| Compound | Symmetry | System | Functional | Result |
|---|---|---|---|---|
| SiS2 | P2_1/c | Cr incorporated on the Si sublattice (Cr_Si), 1 in 12 | r²SCAN+D3(BJ) | energy of substitution 0.9 eV |
| Al6FeSi2 | P-62m | - | MACE-MPA-0 (machine-learned potential) | elastic stiffness coefficient c44 37.22 GPa; Voigt-Reuss-Hill Poisson ratio ν_VRH 0.365; polycrystalline longitudinal elastic wave velocity vl 6.110 km s⁻¹; polycrystalline transverse sound velocity 2.815 km s⁻¹; Debye temperature derived from elastic moduli 382.5 K |